Q: What does HISS give for Ca2P2O7 (space group C2/m)?
A: The calculated energy gap is 8.2 eV.
Measurements on Ca2P2O7 (phase not stated) find an optical gap of 8.3 eV.

Q: What does HSE06 give for Li2ZnSnSeTe3 (space group Cm)?
A: The mean atomic volume is 29 Å³ per atom.

Q: What does PET-MAD-S 1.6 (machine-learned potential) give for InGaY2N4 (space group R3m) (remark: without LO-TO splitting)?
A: The highest Γ-point phonon frequency is 654 cm⁻¹.

Q: What does r²SCAN give for Cs2Na2Mg4SbAs3 (space group I4mm)?
A: The ε_s is 12.

Task: estimate the r²SCAN result for Ag4CaAs2 (space group R-3m).
Answer: lowest optical phonon frequency at Γ (imaginary shown as negative) 47.79 cm⁻¹

Task: estimate the GGA-PBEsol result for NaAgSe (space group Cmme).
Answer: ε_s 7

Q: What does r²SCAN give for SrCoO6Br (space group P312) (+1% [0001] uniaxial strain, lateral dimensions fixed)?
A: The ε_s is 10.

Q: What does r²SCAN give for HgPb2I2Cl2 (space group Cm) (remark: doubtful: the cell and its end members may not have kept one structure)?
A: The energy relative to the composition-weighted average of HgPb2Cl4 and HgPb2I4 in their C2/m forms is 2.455 meV/atom.

Task: estimate the LDA result for NbVMn2 (space group Fm-3m) (remark: doubtful).
Answer: mean Fermi velocity ⟨v_F⟩ 3.536 10⁵ m/s

Q: What does r²SCAN+rVV10 give for CaTi2S5 (space group C2)?
A: The calculated energy gap is 0.3 eV.

Task: estimate the GGA-PBEsol result for GaAl2As3 (space group P31m).
Answer: calculated min. direct gap 1.069 eV

Task: estimate the HSE06 result for K2YCoO4 (space group Pm).
Answer: density 4.012 g/cm3, average nearest-neighbour interatomic distance 2.089 angstrom, unit cell dimension a 3.453 angstrom, b-axis length 5.558 angstrom, cell length c 6.270 angstrom and interaxial angle β in the conventional cell 93.81 °